C2H3AgN3O4Re in P-1 | r2SCAN+rVV10 shifted to the HSE06 gap | onset of direct absorption at 10 per μm 5.43 eV
rhombohedral Pd₁₂Au₆In in R-3 | r²SCAN | field gradient Vzz (Au) -1.17 ×10²¹ V/m² | field gradient's asymmetry (Au) 0.30 | quadrupole coupling size (Au) 15.5 MHz | highest NQR line (Au) 7.88 MHz
monoclinic TlAuI₂Cl₂ in C2/c, Au-197 Mossbauer data | r2SCAN+rVV10 | quadrupole splitting (Au) -0.93 mm/s | field gradient Vzz (Au) -7.98 ×10²¹ V/m² | field gradient's asymmetry (Au) 0.81
cubic Rb₂TeCl₆(111) on top of hexagonal InN(0001)A | r2SCAN+rVV10 | interface dipole -0.36 eV
orthorhombic ScIrSb in Pnma | r²SCAN | field gradient Vzz (Ir) 10.2 ×10²¹ V/m² | field gradient's asymmetry (Ir) 0.11
Ca2TiMoO6 in P-1 | r2SCAN+U shifted to the HSE06 gap | direct absorption at 589 nm 7.5 per μm
orthorhombic Ca₃Pt₂Sn₇ in Cmmm | r²SCAN | field gradient Vzz (Pt) -4.22 ×10²¹ V/m² | field gradient's asymmetry (Pt) 0.10
tetragonal TaNi₁₄Ga in P4/mmm | r2SCAN with spin–orbit coupling | magnetic anisotropy constant 0.47 MJ/m³ | magnetic anisotropy energy 0.13 meV per magnetic atom | magnetic anisotropy field 2.7 T | magnetic hardness parameter 1.77 | bound on the energy product 38 kJ/m³
triclinic Li₄WO₅ in P-1, S substituting for O (S_O), Wyckoff 2i, x = 0.17, y = 0.81, z = 0.57, growth conditions giving the defect its lowest formation energy | r2SCAN with HSE06 band edges (remark: further charges may be stable) | formation energy with Fermi level at valence band top (charge +1) 0.12 eV
Mn2Au6Al in P42/mnm | r²SCAN | field gradient's asymmetry (Mn) 0.40
trigonal Ba₃MgTa₂O₉ in P-3m1, W substituting for Ta (W_Ta), defect formation energy minimized over growth conditions | r2SCAN with HSE06 band edges (remark: further charges may be stable) | formation energy with Fermi level at valence band top (charge +1) -3.24 eV | formation energy with Fermi level at valence band top (charge 0) 0.66 eV | formation energy with Fermi level at valence band top (charge -1) 4.92 eV | formation energy with Fermi level at valence band top (charge -2) 9.49 eV
a-Hf₀.₃₃₃₃O₀.₆₆₆₇, Fe substituting for Hf (Fe_Hf), average over sites, Fermi level at the valence band maximum, μ_Fe from bcc Fe and μ_Hf from hcp Hf | r²SCAN (remark: the same calculation in HSE06 failed its lab check; a learned potential made the glass) | formation energy (charge 0) 7.71 eV | formation energy (charge -1) 8.78 eV | formation energy (charge -2) 11.74 eV | formation energy (charge -3) 16.25 eV
tetragonal MgAu₂Bi in P4/mmm | r²SCAN | quadrupole coupling size (Au) 179 MHz | highest NQR line (Au) 89.7 MHz
Y5Ir4Si10 in P4/mbm | r²SCAN | field gradient Vzz (Ir) -7.97 ×10²¹ V/m² | field gradient's asymmetry (Ir) 0.57 | quadrupole coupling size (Ir) 157 MHz | highest NQR line (Ir) 82.8 MHz
trigonal Pu₂(CN₂)N₂ in P-3m1 | HSE | calculated band gap 1.54 eV
rhombohedral Mg₂Mn₃O₈ in R3m | r2SCAN with spin–orbit coupling | orbital moments (spins along c, Mn) -0.014 μB
cubic NbMnFeGe in F-43m | r²SCAN (remark: With all its spins parallel, the crystal lies 34 meV per spin above this order in r2SCAN, which is far less than in the model. So its spins don't follow the model, and none of these values can be relied on) | Curie Weiss temperature -146 K
tetragonal CuCd₂InS₄ in I-42m | GW (G0W0 from r2SCAN) | calculated least direct gap 1.36 eV | calculated band gap with spin-orbit coupling 1.35 eV | calculated least direct gap with spin-orbit coupling 1.35 eV
Cu2PO4 in P-1, at 300 K | r²SCAN | heat capacity weighted anharmonic linewidth percent of frequency 3.5
ZnO | GW (G0W0 from r2SCAN) | calculated band gap 3.14 eV [experimental value: band gap 3.37 eV (wurtzite, bulk)]
monoclinic Cs₂RbNp₂O₇ in P2₁ | r²SCAN | net magnetic moment 0.00 μB per atom
monoclinic KLiSi₂O₅ in P2₁ | r²SCAN (remark: signs depend on the cell's orientation) | Pockels coefficient (r22) -0.30 pm/V
monoclinic KHg₂F₆ in C2/m | r2SCAN+rVV10 | field gradient Vzz (Hg) -25.4 ×10²¹ V/m² | field gradient's asymmetry (Hg) 0.58
monolayer CdPSe₃ stacked on monolayer BiTeBr | HSE06 with a spin-orbit shift | calculated lower sheet's gap 1.226 eV | calculated upper sheet's gap 2.368 eV